Calculated properties

antiperovskite Sc3InN, Lu substitutional on In (LuIn), 25% Lu; DFT (r2SCAN) (remark: doubtful: the average over energy may be far from the value at the Fermi level itself, and can even change the other way); electronic DOS in a window of about ±0.4 eV centered on the Fermi energy: 0.621 states/eV per atom
BaMg2Si2 (I4/mmm), (100) facet, 6.9 Å film; hybrid DFT (HSE06) (remark: doubtful: it includes the strain energy of another functional's geometry); γ_surf: 1.00 J/m²
LaPtAlSi2 (I4mm), (100) facet, 10.9 Å film; rev-vdW-DF2 (remark: doubtful: it includes the strain energy of another functional's geometry); γ_surf: 1.20 J/m²
PtPdAgAl (P4mm); hybrid DFT (HSE06); electronic DOS in a window of about ±0.4 eV centered on the Fermi energy: 0.221 states/eV per atom